Calculated properties

r²SCAN gives v_B^0 in B9 Mg1 N1 (R-3m) (Wyck. 18h, x/a = 0.11, y/b = 0.89, z/c = 0.54, B-rich chemical potentials) a formation energy without structural relaxation of 4.80 eV and a net magnetic moment change Δμ of 1 μ_B.
HSE06 on a learned potential's paths gives Zn_i diffusion in ordered ZnSe0.25S0.75 (P-43m) (ion charge: 2, path: the easiest) a diffusion energy barrier of 0.56 eV.
r²SCAN predicts that the (1 1 0) surface of Al1 Fe1 Mn1 Ta1 (F-43m) (terminated by Al1 Fe1 Mn1 Ta1 over Al1 Fe1 Mn1 Ta1) has a work function Φ of 4.6 eV.
r²SCAN gives the dilute limit of V doping in L10 NiCu (remark: it replaces Cu; with a chemical potential of 0.0 eV for the replaced atom) a dissolution energy from the elemental solute of -1.23 eV.